r²SCAN + SOC gives AsCsMg<sub>4</sub>Sb<sub>2</sub> (space group P4/mmm) a hole-band spin splitting of 0.00 meV, a k-linear spin-splitting coefficient of the valence band of 0.00 eV Å, a conduction-band spin splitting Δ<sub>c</sub> of 0.00 meV and a SOC-induced spin-splitting parameter α (conduction band) of 0.00 eV Å.
r²SCAN + SOC gives C<sub>26</sub>H<sub>38</sub>Cl<sub>2</sub>N<sub>2</sub>O<sub>4</sub>Ru<sub>2</sub> (space group P-1) a hole-band spin splitting of 0.00 meV, a k-linear spin-splitting coefficient of the valence band of 0.00 eV Å, a conduction-band spin splitting Δ<sub>c</sub> of 0.00 meV and a SOC-induced spin-splitting parameter α (conduction band) of 0.00 eV Å.
r²SCAN + SOC predicts that Hg2ZrS2 (space group P-3m1) has a hole-band spin splitting of 0.00 meV, a k-linear spin-splitting coefficient of the valence band of 0.00 eV Å, a conduction-band spin splitting Δ<sub>c</sub> of 0.00 meV and a SOC-induced spin-splitting parameter α (conduction band) of 0.00 eV Å.
r²SCAN + SOC gives Na2CaSbH (space group P4/mmm) a hole-band spin splitting of 0.00 meV, a k-linear spin-splitting coefficient of the valence band of 0.00 eV Å, a conduction-band spin splitting Δ<sub>c</sub> of 0.00 meV and a SOC-induced spin-splitting parameter α (conduction band) of 0.00 eV Å.
r²SCAN + SOC gives Br<sub>2</sub>F<sub>5</sub> (space group P-1) a hole-band spin splitting of 0.00 meV, a k-linear spin-splitting coefficient of the valence band of 0.00 eV Å, a conduction-band spin splitting Δ<sub>c</sub> of 0.00 meV and a SOC-induced spin-splitting parameter α (conduction band) of 0.00 eV Å.
r²SCAN + SOC gives AgCoH<sub>6</sub>Rb<sub>2</sub> (space group P-3m1) a hole-band spin splitting of 0.00 meV, a k-linear spin-splitting coefficient of the valence band of 0.00 eV Å, a conduction-band spin splitting Δ<sub>c</sub> of 0.00 meV and a SOC-induced spin-splitting parameter α (conduction band) of 0.00 eV Å.
r²SCAN + SOC predicts that H<sub>2</sub>I<sub>3</sub>Sc (space group P6<sub>3</sub>/mmc) has a hole-band spin splitting of 0.00 meV, a k-linear spin-splitting coefficient of the valence band of 0.00 eV Å, a conduction-band spin splitting Δ<sub>c</sub> of 0.00 meV and a SOC-induced spin-splitting parameter α (conduction band) of 0.00 eV Å.
r²SCAN + SOC gives C<sub>11</sub>H<sub>8</sub>ClN<sub>3</sub>O (space group P-1) a hole-band spin splitting of 0.00 meV, a k-linear spin-splitting coefficient of the valence band of 0.00 eV Å, a conduction-band spin splitting Δ<sub>c</sub> of 0.00 meV and a SOC-induced spin-splitting parameter α (conduction band) of 0.00 eV Å.
r²SCAN + SOC gives O<sub>6</sub>SrTe<sub>2</sub>Tl<sub>2</sub> (space group C2/m) a hole-band spin splitting of 0.00 meV, a k-linear spin-splitting coefficient of the valence band of 0.00 eV Å, a conduction-band spin splitting Δ<sub>c</sub> of 0.00 meV and a SOC-induced spin-splitting parameter α (conduction band) of 0.00 eV Å.
r²SCAN + SOC predicts that K<sub>6</sub>O<sub>6</sub>Te (space group R-3) has a hole-band spin splitting of 0.00 meV, a k-linear spin-splitting coefficient of the valence band of 0.00 eV Å, a conduction-band spin splitting Δ<sub>c</sub> of 0.00 meV and a SOC-induced spin-splitting parameter α (conduction band) of 0.00 eV Å.
r²SCAN + SOC predicts that C14H11NO2 (space group P-1) has a hole-band spin splitting of 0.00 meV, a k-linear spin-splitting coefficient of the valence band of 0.00 eV Å, a conduction-band spin splitting Δ<sub>c</sub> of 0.00 meV and a SOC-induced spin-splitting parameter α (conduction band) of 0.00 eV Å.
r²SCAN + SOC gives B<sub>4</sub>CsH<sub>16</sub>Lu (space group I4<sub>1</sub>/a) a hole-band spin splitting of 0.00 meV, a k-linear spin-splitting coefficient of the valence band of 0.00 eV Å, a conduction-band spin splitting Δ<sub>c</sub> of 0.00 meV and a SOC-induced spin-splitting parameter α (conduction band) of 0.00 eV Å.